HSE06 gives Ge5Si2C (space group P3m1, #156) (-1.5% uniaxial strain along [11-20]) an energy relative to the unstrained structure of 2.067 meV/atom and an axial stress under uniaxial loading (tensile positive) of -2.308 GPa.